Within r2SCAN meta-GGA, Zn substituting for Sn (next to 6 Pd and 3 Pt) in PdPtSn (P-62m) (1 in 9) is found to have a density of states within about 0.4 eV of the Fermi level of 0.317 states/eV per atom. A lead atom occupying an aluminum lattice site (site 6 of 6) in triclinic Al6PAsSb4 (P1) (substituted fraction x = 1/24) was studied in PET-OMat-S (machine-learned potential), where its substitution energy equals 1.4 eV. Within DFT-LDA, a ruthenium atom occupying a vanadium lattice site in tetragonal ZnV2O4 (zinc vanadium oxide) (I41/amd) (substituted fraction x = 1/8) is found to have a density of states within about 0.4 eV of the Fermi level of 0.640 states/eV per atom, a spin polarisation near the Fermi level of 8.23 %, a net spin moment of the cell of 1.383 μB and a largest spin moment on one atom of 1.616 μB. Ag substituting for Mg in MgCd2HgS4 (I-42m) (1 in 4) was studied in HSE06 hybrid DFT, where its calculated gap between filled and empty levels equals 0.000 eV. A neutral Cu vacancy (site 1 of 3) in Sr2LaCu9 (C2/m) (36-atom cell) was studied in r2SCAN meta-GGA, where its density of states within about 0.4 eV of the Fermi level equals 0.521 states/eV per atom. Within DFT (PBEsol), a (0001) slab of rhombohedral LaLuO3 (lanthanum lutetium oxide) (R-3) (10.2 Å slab) is found to have an ionization energy of 2.5 eV. Within r2SCAN meta-GGA, monoclinic Sc3HfAl8 intermetallic (Cm) is found to have a lattice constant a of 9.207 Å, a lattice constant b of 5.316 Å and a lattice constant c of 9.213 Å. The (10-10) surface of RhNiP (P-62m) (20.4 Å film) was studied in HSE03, where its calculated band gap equals 0.0 eV.